First-principles data

Formula, Case, Functional, Remark, qTS(Br) of the reacting atom (Bader) [e]
Nb(110) at a terrace loading of 0.8 Br/nm², "etch step *NbBr3 + *Br → NbBr4(g) (the Nb is an adatom, and takes Br from the terrace), simulation cell with a 1.23 nm² cross-section parallel to the surface", r²SCAN+rVV10, the saddle may be that of another motion, -0.67